Computed values

Crystal; Symmetry; Functional; Remark; Mixing enthalpy with respect to Pm3̄m CoFe and Pm3̄m CoAl [meV/atom]
FeAl₂Co₃; #164; MS2; doubtful: it includes the strain energy of another functional's geometry; -16.90